Calculated properties

formula  space group  case  method  remark  result  observed
PtNiSi2  No. 31  In_Si center (site 2 of 2), 25% In substitution  PBE  -  density of states within about 0.4 eV of the Fermi energy 0.393 states/eV per atom  -
GeSi3O8  No. 10  V_Si^0 center (site 2 of 2), supercell size: 48 atoms  PBEsol  doubtful: the moment doesn't fit the electron count, so bands are partly filled on this k-mesh  total magnetic moment per cell 3.031 μ_B; max. atomic spin moment ms 0.317 μ_B  -
WRuO4  No. 65  -  PBEsol  -  V/N 10.7 Å³ per atom  -
luzonite-type InGa3As4  -  Cd_Ga center, 1/12 substitution  PBEsol  doubtful  substitutional energy 0.87 eV  -
Al5P3As2(100) slab  No. 44  film 7.9 angstroms in thickness  PBEsol  -  electron affinity χ 4.38 eV  -
Hf3CN2  No. 164  S_N center, 1/8 substitution  PBEsol  -  substitutional energy 2.72 eV  -
CsRbSn4Cl5Br5  P1  -  PBEsol  -  V/N 30.1 Å³ per atom  -
ZnSiPAs(010) slab  No. 9  film 3.9 angstroms in thickness  r2SCAN  -  average nearest-neighbor distance 2.248 Å; slab thickness between the outermost nuclei 2.965 Å; shortest interatomic distance 2.157 Å  -
Mg3ScAg4  No. 229  -  PBE  doubtful: the average over energy may be far from the value at the Fermi level itself, and can even change the other way  density of states within about 0.4 eV of the Fermi energy 0.599 states/eV per atom  -
W2Mo3(100) slab  No. 12  film 7.0 angstroms in thickness  PBEsol  -  average nearest-neighbor distance 2.609 Å; slab thickness between the outermost nuclei 5.936 Å; shortest interatomic distance 2.577 Å  -
WTaTe4  No. 187  vanadium atom occupying a Ta lattice site, 1/4 substitution  rev-vdW-DF2  -  substitutional energy 0.01 eV  -
Ga3PAs2  No. 156  V_Ga^0 center (site 6 of 6), supercell size: 36 atoms  MS2  doubtful  total magnetic moment per cell 0.124 μ_B; max. atomic spin moment ms 0.011 μ_B  -
Hg2SSe(11-20) slab  No. 156  film 8.5 angstroms in thickness  PBE+D3  doubtful: it includes the strain energy of another functional's geometry  specific surface energy 0.28 J/m²  -
cubic SrF2(111) slab  No. 225  film 6.6 angstroms in thickness  HSE06@PBE  -  electron affinity χ 1.14 eV  -
Ti4NbN5  No. 71  -  PET-OMat-S (machine-learned potential)  -  enthalpy of formation -1.61 eV atom⁻¹  -
Ga2AlAs3(11-20) slab  No. 156  film 8.1 angstroms in thickness  HSE06@PBE  -  computed minimum vertical band gap 1.940 eV  -
GeSb2Se4  -  neutral Se-on-Ge antisite in a sheet, 28-atom cell, from the pure elements  PBE  doubtful: it includes the strain energy of another functional's geometry  formation enthalpy 1.01 eV  -
fcc Co(111) slab  -  film 16.2 angstroms in thickness  LDA  doubtful: it includes the strain energy of another functional's geometry  specific surface energy 2.62 J/m²  Co (Fm-3m): mean surface energy 1.95 J/m² (solid at melting point)
SnPbGe2Se4  No. 6  -  rVV10  -  V/N 27.2 Å³ per atom  -
diamond-cubic Ge(001) slab  No. 227  hydrogen-terminated film, 8.6 Å thick  HSEsol  -  ionization potential (IP) 5.18 eV  -
ScAl2InO6  No. 8  -  SCAN  -  V/N 11.0 Å³ per atom  -
Sn4Se5S3  No. 1  -  LDA  -  V/N 27.5 Å³ per atom  -
ThPd  No. 62  Pt_Pd center, 1/16 substitution  PBEsol  -  density of states within about 0.4 eV of the Fermi energy 0.877 states/eV per atom  -
CdI2-type FeBr2  -  two-dimensional structure, 4-layer stack  r2SCAN+rVV10  -  work function 5.22 eV  -